Calculated properties

DFT-r2SCAN run on CaGe [No. 14] finished: net magnetic moment = 0.00 μB per atom
r²SCAN+rVV10 run on Ga2PtNi2La5Si3BrF [No. 164] finished: net magnetic moment = 0.00 μB per atom
DFT-r2SCAN run on Sn6Pt2Ni [No. 164] finished: net magnetic moment = 0.00 μB per atom
DFT-r2SCAN run on GdB3O6 [No. 146] (remark: the magnetic order is undecided) finished: net magnetic moment = 0.70 μB per atom
DFT-r2SCAN run on MoNb2O8 [No. 8] finished: net magnetic moment = 0.00 μB per atom
DFT-r2SCAN run on Al3Pt17Fe10 [No. 5] finished: net magnetic moment = 1.19 μB per atom
DFT-r2SCAN run on VGd16Si7O40 [No. 1] (remark: the magnetic order is undecided) finished: net magnetic moment = 0.02 μB per atom
DFT-r2SCAN run on Mg8Ni7Ru2Rh7In8 [P-4m2] finished: net magnetic moment = 0.00 μB per atom
DFT-r2SCAN run on Nb32FeBa3O56 [No. 1] (remark: the magnetic order is undecided) finished: net magnetic moment = 0.04 μB per atom
r²SCAN+rVV10 run on Os2ErHoB4 [No. 11] (remark: 4f moments left out) finished: net magnetic moment = 0.00 μB per atom
DFT-r2SCAN run on ordered In0.25Al0.75P [No. 31] finished: net magnetic moment = 0.00 μB per atom
DFT-r2SCAN run on SnZr6Ba [No. 63] finished: net magnetic moment = 0.00 μB per atom
DFT-r2SCAN run on Cr3O5 [No. 63] finished: net magnetic moment = 1.00 μB per atom
DFT-r2SCAN run on AlZn4AsS4 [No. 36] finished: net magnetic moment = 0.00 μB per atom
DFT-r2SCAN run on TaFeOsAl [F-43m] finished: net magnetic moment = 0.00 μB per atom
r²SCAN+U+rVV10 run on MnCoO4 [No. 25] finished: net magnetic moment = 0.17 μB per atom